Calculations on the etch step (*O)2SiF(OH) + HCl(g) → (*O)2SiClF + H2O(g) (HCl replacing OH) on α-quartz SiO2(0001) with 9.7 geminal silanols per nm² (1.44 nm² cell) with transition-state theory on HSE06-D3(BJ)//r2SCAN+rVV10 (remark: r2SCAN+rVV10 missed its lab check on barriers) yield a log10 of the rate of crossing the barrier in s⁻¹ (from the gas at 1 Torr, per free site, 25 °C) of -14.4, a log10 of the rate of crossing the barrier in s⁻¹ (from the gas at 1 Torr, per free site, 250 °C) of -7.5, a log10 of the rate of crossing the barrier in s⁻¹ (from the gas at 1 Torr, per free site, 600 °C) of -3.7, a log10 of the rate constant of crossing the barrier in s⁻¹ (from the adsorbed state, 25 °C) of -9.2, a log10 of the rate constant of crossing the barrier in s⁻¹ (from the adsorbed state, 250 °C) of -0.3 and a log10 of the rate constant of crossing the barrier in s⁻¹ (from the adsorbed state, 600 °C) of 4.4.

With transition-state theory on HSE06-D3(BJ)//r2SCAN+rVV10 with a CCSD(T) cluster correction, we obtain for the etch step (*Si)GeHF2 + HF(g) → *SiH + GeHF3(g) (HF breaking the last Ge-Si back bond) on H-terminated Si(111) (one H per surface Si atom) (1.15 nm² surface cell) (remark: r2SCAN+rVV10 missed its lab check on barriers) a log10 of the rate of crossing the barrier in s⁻¹ (from the gas at 1 Torr, per free site, 25 °C) of -28.9, a log10 of the rate of crossing the barrier in s⁻¹ (from the gas at 1 Torr, per free site, 250 °C) of -15.4, a log10 of the rate of crossing the barrier in s⁻¹ (from the gas at 1 Torr, per free site, 600 °C) of -8.2, a log10 of the rate constant of crossing the barrier in s⁻¹ (from the adsorbed state, 25 °C) of -23.8, a log10 of the rate constant of crossing the barrier in s⁻¹ (from the adsorbed state, 250 °C) of -8.5 and a log10 of the rate constant of crossing the barrier in s⁻¹ (from the adsorbed state, 600 °C) of -0.4.

With transition-state theory on RPBE//r2SCAN+rVV10, we obtain for the reaction Ge2H6(g) → Ge2H5* + H* (dissociative adsorption) at the two atoms of one dimer (bare Ge and bare Ge) on 2×1-reconstructed Si(001), otherwise H-terminated (2.36 nm² surface cell) (remark: r2SCAN+rVV10 missed its lab check on barriers) a log10 of the rate of crossing the barrier in s⁻¹ (from the gas at 1 Torr, per free site, 400 °C) of -3.5, a log10 of the rate of crossing the barrier in s⁻¹ (from the gas at 1 Torr, per free site, 600 °C) of -2.3, a log10 of the rate of crossing the barrier in s⁻¹ (from the gas at 1 Torr, per free site, 800 °C) of -1.5 and a log10 of the rate of crossing the barrier in s⁻¹ (from the gas at 1 Torr, per free site, 1000 °C) of -0.9.